Calculated properties

Compound & Symmetry & System & Functional & Result & measured \\
\hline
cubic NiSe$_{2}$ & Pa-3 & P incorporated on the Se sublattice (P$_\text{Se}$), 1 in every 16 substituted & PET-OMAD-S (machine-learned potential) & substitution energy -0.10 eV & - \\
θ-Al$_{2}$O$_{3}$ (100) surface & C2/m & 11.6 Å thin film & HSE06 & electron affinity 2.13 eV & Al2O3 (amorphous): electron affinity = 3 eV \\
tetragonal LiO$_{4}$I & I4$_{1}$/a & nanosheet, 3L & PBE+D3(BJ) & ionization potential 8.67 eV & - \\
Hg4SeS3 & P-43m & neutral Hg-on-Se antisite, 32-atom cell & PBEsol & mean outward shift of the defect site's first shell of neighbours 0.217 Å; largest shift of a host atom 0.217 Å & - \\